DFT results

Within r2SCAN meta-GGA, Ge at the As position (GeAs) in tetragonal Mg₄CsP₂As (space group P4/mmm) (substituted fraction x = 1/4) is found to have a cell parameter a of 4.410 Å, a lattice constant c of 10.66 Å, a mean distance between the dopant and its 8 nearest neighbours of 2.756 Å and an atomic volume change ΔΩ/Ω0 of 0.120 %.

Within r2SCAN meta-GGA, B at the C position (BC) (site 2 of 2) in hexagonal titanium silver carbide (Ti₄AgC₃) (space group P6₃/mmc) (16.7% B doping) is found to have a cell parameter a of 3.083 Å, a lattice constant c of 24.05 Å, a mean distance between the dopant and its 6 nearest neighbours of 2.210 Å and an atomic volume change ΔΩ/Ω0 of 1.436 %.

Within r2SCAN meta-GGA, In substituting for Al in AuAl (space group P-6m2) (3.7% In) is found to have a cell parameter a of 3.932 Å, a lattice constant c of 2.802 Å, a mean distance between the dopant and its 8 nearest neighbours of 2.815 Å and an atomic volume change ΔΩ/Ω0 of 0.759 %.

Pt at the Cu position (PtCu) (site 2 of 3) in orthorhombic intermetallic Y₆PdCu₅ (space group Cmmm) (substituted fraction x = 1/15) was studied in r2SCAN meta-GGA, where its cell parameter a equals 4.910 Å, its b equals 14.74 Å, its lattice constant c equals 6.935 Å, its mean distance between the dopant and its 14 nearest neighbours equals 3.215 Å and its atomic volume change ΔΩ/Ω0 equals 0.083 %.

Co at the Pd position (CoPd) in orthorhombic PdSi (substituted fraction x = 1/16) was studied in r2SCAN meta-GGA, where its cell parameter a equals 5.556 Å, its b equals 3.425 Å, its lattice constant c equals 6.116 Å, its mean distance between the dopant and its 10 nearest neighbours equals 2.579 Å and its atomic volume change ΔΩ/Ω0 equals -1.427 %.

Sc at the Ba position (ScBa) in double perovskite TaInBa₂O₆ (substituted fraction x = 1/8) was studied in DFT (PBEsol), where its cell parameter a equals 8.256 Å and its atomic volume change ΔΩ/Ω0 equals -0.534 %.

trigonal intermetallic Y₃Zn₂Ga (space group P-3m1) was studied in DFT (PBEsol), where its cell parameter a equals 4.979 Å and its lattice constant c equals 6.103 Å.

Within r2SCAN+D3(BJ), trigonal titanium tin sulfide (TiSn₃S₈) (space group P-3m1) is found to have a cell parameter a of 3.603 Å and a lattice constant c of 23.52 Å.

Within r2SCAN meta-GGA, Ga at the Zn position (GaZn) (site 6 of 6) in triclinic copper zinc indium sulfide (CuZn₃InS₅) (space group P1) (substituted fraction x = 1/12) is found to have a cell parameter a of 6.317 Å, a b of 6.673 Å, a lattice constant c of 10.25 Å, a mean distance between the dopant and its 4 nearest neighbours of 2.323 Å and an atomic volume change ΔΩ/Ω0 of 0.956 %.

Within r2SCAN meta-GGA, tetragonal Cs₂AsBr₅ (space group I4mm) is found to have a cell parameter a of 8.081 Å and a lattice constant c of 9.871 Å.

Within DFT (PBEsol), Pt at the As position (PtAs) in enargite Cu₃AsS₄ (substituted fraction x = 1/4) is found to have a cell parameter a of 7.357 Å, a b of 6.334 Å, a lattice constant c of 6.072 Å, a mean distance between the dopant and its 4 nearest neighbours of 2.281 Å and an atomic volume change ΔΩ/Ω0 of -0.087 %.

Hg at the Ga position (HgGa) in tetragonal intermetallic Y₂Zn₄GaAl₃ (space group P-4m2) (substituted fraction x = 1/4) was studied in r2SCAN meta-GGA, where its cell parameter a equals 4.131 Å, its lattice constant c equals 10.76 Å, its mean distance between the dopant and its 4 nearest neighbours equals 2.634 Å and its atomic volume change ΔΩ/Ω0 equals 0.964 %.